Simulation summary

In₂AlN₃ [Cmc2₁] | PBEsol+D3 | direction-averaged hole mass m_h (harmonic mean): 0.314 m0